Computed values

Compound & Space group & System & Functional & Remark & Average threshold displacement energy for any permanent damage, averaged over 6 random recoil directions [eV] & Ed,min for any persistent damage (lowest of 10 recoil directions) [eV] & Mean threshold displacement energy for a Frenkel pair, not necessarily of the struck atom, over 6 random directions [eV] & Lowest threshold displacement energy for a Frenkel pair, not necessarily of the struck atom, of 10 directions tried [eV] \\
\hline
cubic GaSb & F-43m, No. 216 & Sb recoil, site with 4 Ga first neighbours, 144-atom cell, 0 K & r2SCAN molecular dynamics & not checked against measurements & 13.6 & 7.93 & 14.7 & 7.93 \\